DFT results

We ran DFT-r2SCAN on a (1 0 0)-oriented surface of tetragonal Co₈Ir in I4/mmm, tetragonal and found that its E_surf is 2.53 J m⁻². When a neutral Cd monovacancy in tetragonal ordered Mg₀.₅Cd₀.₅Te in P4̄m2, tetragonal is calculated with r2SCAN+rVV10, the total magnetic moment change ΔM upon vacancy formation is 1.98 μ_B. We ran QSGW with the vertex on orthorhombic RbZnScTe₃ in Cmcm, orthorhombic and found that its fundamental gap from vertex-corrected quasiparticle self-consistent GW is 2.09 eV and its lowest direct QP bandgap (QSGW incl. vertex correction) is 2.11 eV. We ran DFT-r2SCAN on TlSe-type InGaTe2 in I4/mcm and found that its density is 5.90 g cm⁻³, its energy relative to competing phases is 103 meV per atom and its atomisation energy per atom is 2.80 eV atom⁻¹. We ran r2SCAN+rVV10 on tetragonal Nb₅Se₂ in I4/mmm, tetragonal and found that its density is 7.82 g cm⁻³, its energy relative to competing phases is 13 meV per atom, its atomisation energy per atom is 6.10 eV atom⁻¹ and its electronic DOS g(EF) is 0.62 per eV per atom. We ran r2SCANh on triclinic ordered Mg₁.₈₇₅Hg₀.₁₂₅GaPN₄ in P1, triclinic and found that its bandgap calculated with spin–orbit coupling (SOC) is 3.60 eV, its density is 4.29 g cm⁻³ and its energy relative to competing phases is 64 meV per atom. We ran the study of doping limits (r2SCAN, against HSE06's band edges) on monoclinic NaGeTaO₅ in C2/c, monoclinic and found that its n-type Fermi-level limit below EC is 0.87 eV and its EF − EV at the p-type doping limit is 1.75 eV. We ran r2SCAN+rVV10 on a (1 0 0)-oriented surface of tetragonal ThTiO₄ in I4₁/amd, tetragonal and found that its valence band maximum below the vacuum level is 7.05 eV. We ran HSEsol on triclinic ordered AgGa₀.₅Al₀.₅Se₁.₉₃₇₅S₀.₀₆₂₅ in P1, triclinic and found that its calculated VBM–CBM gap is 1.81 eV. When tetragonal ordered Mg₀.₅Hg₀.₂₅Cd₀.₂₅Te in I4̄2m, tetragonal is calculated with G0W0@r2SCAN (with r2SCAN's spin-orbit coupling added), the calculated min. direct gap (G0W0, incl. SOC) is 1.95 eV and the lowest direct bandgap relative to the fundamental bandgap (one-shot GW with spin-orbit interaction) is 0.00 eV. When CuGeAsSe in R3m (ion: Cu, by: vacancy, directions: 1) is calculated with a learned potential (on structures that it relaxed and DFT didn't), the Em(V_Cu) along the lowest-barrier path (MLIP) is 0.85 eV. We ran DFT-r2SCAN on Cu3BeS4 in I-42m and found that its shear modulus is 29 GPa and its modulus of elasticity in tension is 79 GPa. We ran DFT-HSE06 on KGdPdO3 in C2/m and found that its calculated Eg^dir is 2.70 eV and its bandgap calculated with spin–orbit coupling (SOC) is 2.40 eV. When tetragonal MoBe₈Sn₄Si₃As₁₆ in I4̄, tetragonal is calculated with DFT-r2SCAN (remark: the magnetic order is undecided), the net magnetic moment μ is 0.06 Bohr magnetons per atom. When orthorhombic BiSb₃Te₆ in Pmc2₁, orthorhombic is calculated with r2SCAN+rVV10, the volume per atom is 34.0 Å3/atom. When monoclinic titanium tritelluride in P2₁/m, monoclinic is calculated with r2SCAN+rVV10, the volume per atom is 27.4 Å3/atom. When a (0 0 1)-oriented surface of tetragonal TiTaCu in P4/nmm, tetragonal is calculated with RPBE, the ΔE_H (RPBE) is -0.46 eV, the ΔE_OH* (RPBE) is -0.811 eV and the difference in adsorption energy (H minus OH) calculated with the RPBE functional is 0.35 eV. When trigonal Si₃Te₂S in P3̄m1, trigonal is calculated with r2SCAN+rVV10, the net magnetic moment μ is 0.00 Bohr magnetons per atom. When tetragonal ordered Sn₀.₅Ge₀.₅O₂ in I4₁md, tetragonal is calculated with DFT-HSE06, the calculated Eg^dir is 3.15 eV, the bandgap calculated with spin–orbit coupling (SOC) is 3.16 eV, the density is 6.63 g cm⁻³ and the energy relative to competing phases is 50 meV per atom. When the (10-2) surface of Mg4In5Ga in P-1 is calculated with DFT-r2SCAN, the WF is 3.81 eV. We ran DFT-r2SCAN on Ni21Ga2B6 in Fm-3m (remark: the magnetic order is undecided) and found that its maximum local moment m_max is 0.70 μ_B, its magnetisation μ0M is 0.08 T, its absolute spin polarisation at the Fermi level is 34 % and its energy gain of the FM state over the most stable alternative spin configuration is 16 meV per magnetic atom. When monoclinic Mg₃Co₂O₇ in P2/c, monoclinic is calculated with DFT-r2SCAN, the density is 4.43 g cm⁻³, the energy relative to competing phases is 181 meV per atom and the atomisation energy per atom is 4.76 eV atom⁻¹. We ran DFT-r2SCAN on cubic Tm₃Pd₈Sb₄ in Fm3̄m, cubic (remark: −1.69 eV on another face) and found that its CO adsorption energy (r2SCAN) is -1.21 eV. We ran DFT-r2SCAN on tetragonal CuHgF₄ in I4/mcm, tetragonal and found that its density is 7.32 g cm⁻³, its energy relative to competing phases is -6 meV per atom and its atomisation energy per atom is 3.04 eV atom⁻¹. When Sb4(PO4)3(SO4) in Cm is calculated with DFT-HSE06, the calculated Eg^dir is 2.51 eV. When a (1 1 0)-oriented surface of orthorhombic NiPtSi₂ in Pmc2₁, orthorhombic is calculated with DFT-r2SCAN, the H₂O adsorption energy (r2SCAN) is -0.65 eV, the NH₃ adsorption energy (r2SCAN) is -1.27 eV and the r2SCAN adsorption energy difference (H₂O minus NH₃) is 0.617 eV. We ran DFT-PBEsol on monoclinic Ba₂ZnO₃ in C2/c, monoclinic and found that its shear modulus is 36 GPa and its modulus of elasticity in tension is 95 GPa. When trigonal ordered Ga₀.₅Al₀.₅N in P3m1, trigonal is calculated with G0W0@r2SCAN, the calculated Eg (G0W0) is 4.74 eV. We ran r2SCAN+rVV10 on tetragonal In₂GeTe in I4̄2d, tetragonal and found that its formation energy of the most stable exchange antisite pair is 0.53 eV. When monoclinic Sc₃AsTe in P2₁/m, monoclinic is calculated with r2SCAN+rVV10, the density is 4.99 g cm⁻³, the energy relative to competing phases is 64 meV per atom, the atomisation energy per atom is 4.83 eV atom⁻¹ and the electronic DOS g(EF) is 0.54 per eV per atom. When Pb2WO5 in C2/m is calculated with DFT-r2SCAN, the high-frequency dielectric constant ε∞ (r2SCAN) is 4.33. When a (0 0 1)-oriented surface of monoclinic ordered CdGeSb₀.₅P₁.₅ in C2, monoclinic is calculated with r2SCAN+rVV10 (remark: may be polar), the E_surf is 0.80 J m⁻².